DFT results

With r2SCAN+U, we obtain for monoclinic Fe₃O₁₃P₃Sr (P2₁/m) a 44 component of the elastic stiffness tensor in Voigt notation of 37.7 GPa, a 55 component of the elastic stiffness tensor in Voigt notation of 36.9 GPa, a 66 component of the elastic stiffness tensor in Voigt notation of 52.3 GPa, a 15 component of the elastic stiffness tensor in Voigt notation of -16.0 GPa, a 25 component of the elastic stiffness tensor in Voigt notation of -6.1 GPa and a 35 component of the elastic stiffness tensor in Voigt notation of 0.6 GPa.
Calculations on triclinic C₄H₁₂Cu₃Mo₂N₂O₁₀ (P1̄) with r2SCAN+U+rVV10 yield a 44 component of the elastic stiffness tensor in Voigt notation of 30.1 GPa, a 55 component of the elastic stiffness tensor in Voigt notation of 25.9 GPa, a 66 component of the elastic stiffness tensor in Voigt notation of 29.2 GPa, a 14 component of the elastic stiffness tensor in Voigt notation of -1.5 GPa, a 15 component of the elastic stiffness tensor in Voigt notation of 10.3 GPa and a 16 component of the elastic stiffness tensor in Voigt notation of -6.1 GPa.
Calculations on triclinic Mg₄N₄Ti (P1̄) with r²SCAN yield a 24 component of the elastic stiffness tensor in Voigt notation of -7.7 GPa, a 25 component of the elastic stiffness tensor in Voigt notation of -7.0 GPa, a 26 component of the elastic stiffness tensor in Voigt notation of -4.0 GPa, a 34 component of the elastic stiffness tensor in Voigt notation of 10.4 GPa, a 35 component of the elastic stiffness tensor in Voigt notation of 2.2 GPa and a 36 component of the elastic stiffness tensor in Voigt notation of 26.3 GPa.
Calculations on cubic CuPtScZr (F4̄3m) with r²SCAN yield a 11 component of the elastic stiffness tensor in Voigt notation of 181 GPa, a 12 component of the elastic stiffness tensor in Voigt notation of 115 GPa and a 44 component of the elastic stiffness tensor in Voigt notation of 36.5 GPa.
Calculations on Ca2RhPt3Sn4 (P-4m2) with r²SCAN yield a 11 component of the elastic stiffness tensor in Voigt notation of 122 GPa, a 12 component of the elastic stiffness tensor in Voigt notation of 67.7 GPa, a 13 component of the elastic stiffness tensor in Voigt notation of 102 GPa, a 33 component of the elastic stiffness tensor in Voigt notation of 163 GPa, a 44 component of the elastic stiffness tensor in Voigt notation of 27.1 GPa and a 66 component of the elastic stiffness tensor in Voigt notation of 16.0 GPa.
Calculations on orthorhombic CaCoGe₂ (Cmcm) with r²SCAN yield a 44 component of the elastic stiffness tensor in Voigt notation of 42.6 GPa, a 55 component of the elastic stiffness tensor in Voigt notation of 78.6 GPa and a 66 component of the elastic stiffness tensor in Voigt notation of 31.5 GPa.
With r2SCAN+rVV10, we obtain for monoclinic C₆H₆BFO₂ (P2₁/c) a 44 component of the elastic stiffness tensor in Voigt notation of 4.8 GPa, a 55 component of the elastic stiffness tensor in Voigt notation of 18.3 GPa, a 66 component of the elastic stiffness tensor in Voigt notation of 11.1 GPa, a 15 component of the elastic stiffness tensor in Voigt notation of 15.0 GPa, a 25 component of the elastic stiffness tensor in Voigt notation of -4.9 GPa and a 35 component of the elastic stiffness tensor in Voigt notation of 11.9 GPa.
Calculations on tetragonal CuPd₂Sc₃ (P4/mmm) with r²SCAN yield a 11 component of the elastic stiffness tensor in Voigt notation of 164 GPa, a 12 component of the elastic stiffness tensor in Voigt notation of 86.5 GPa, a 13 component of the elastic stiffness tensor in Voigt notation of 85.0 GPa, a 33 component of the elastic stiffness tensor in Voigt notation of 167 GPa, a 44 component of the elastic stiffness tensor in Voigt notation of 45.7 GPa and a 66 component of the elastic stiffness tensor in Voigt notation of 49.6 GPa.
With r²SCAN, we obtain for tetragonal Ag₂Ga₂La (I4/mmm) a 11 component of the elastic stiffness tensor in Voigt notation of 138 GPa, a 12 component of the elastic stiffness tensor in Voigt notation of 38.4 GPa, a 13 component of the elastic stiffness tensor in Voigt notation of 71.0 GPa, a 33 component of the elastic stiffness tensor in Voigt notation of 112 GPa, a 44 component of the elastic stiffness tensor in Voigt notation of 39.8 GPa and a 66 component of the elastic stiffness tensor in Voigt notation of 29.3 GPa.
Calculations on RbLi7Si2O8 (C2/m) with r²SCAN yield a 46 component of the elastic stiffness tensor in Voigt notation of 2.4 GPa.
Calculations on cubic MgS₂ (Pa3̄) with r²SCAN yield a 11 component of the elastic stiffness tensor in Voigt notation of 124 GPa, a 12 component of the elastic stiffness tensor in Voigt notation of 37.5 GPa and a 44 component of the elastic stiffness tensor in Voigt notation of 41.2 GPa.
With r²SCAN, we obtain for monoclinic CuSi₂Sr (P2₁/m) a 11 component of the elastic stiffness tensor in Voigt notation of 106 GPa, a 12 component of the elastic stiffness tensor in Voigt notation of 44.8 GPa, a 13 component of the elastic stiffness tensor in Voigt notation of 41.9 GPa, a 22 component of the elastic stiffness tensor in Voigt notation of 157 GPa, a 23 component of the elastic stiffness tensor in Voigt notation of 61.5 GPa and a 33 component of the elastic stiffness tensor in Voigt notation of 135 GPa.
Calculations on triclinic B₇Ca₉F₂Li₅O₂₁ (P1) with r²SCAN yield a 44 component of the elastic stiffness tensor in Voigt notation of 50.0 GPa, a 55 component of the elastic stiffness tensor in Voigt notation of 22.0 GPa, a 66 component of the elastic stiffness tensor in Voigt notation of 26.1 GPa, a 14 component of the elastic stiffness tensor in Voigt notation of -0.1 GPa, a 15 component of the elastic stiffness tensor in Voigt notation of 2.1 GPa and a 16 component of the elastic stiffness tensor in Voigt notation of 4.3 GPa.
With r2SCAN+rVV10, we obtain for C6H10O (P212121) a 44 component of the elastic stiffness tensor in Voigt notation of 10.6 GPa, a 55 component of the elastic stiffness tensor in Voigt notation of 5.1 GPa and a 66 component of the elastic stiffness tensor in Voigt notation of 5.9 GPa.
With r2SCAN+rVV10, we obtain for orthorhombic C₂H₅Cl₃O (Pca2₁) a 44 component of the elastic stiffness tensor in Voigt notation of 5.9 GPa, a 55 component of the elastic stiffness tensor in Voigt notation of 7.0 GPa and a 66 component of the elastic stiffness tensor in Voigt notation of 4.3 GPa.
Calculations on triclinic Ni(UO₂)₂(AsO₄)₂·12H₂O (P1̄) with r2SCAN+U+rVV10 yield a 24 component of the elastic stiffness tensor in Voigt notation of -0.5 GPa, a 25 component of the elastic stiffness tensor in Voigt notation of 0.9 GPa, a 26 component of the elastic stiffness tensor in Voigt notation of -2.2 GPa, a 34 component of the elastic stiffness tensor in Voigt notation of 1.8 GPa, a 35 component of the elastic stiffness tensor in Voigt notation of -4.3 GPa and a 36 component of the elastic stiffness tensor in Voigt notation of -1.0 GPa.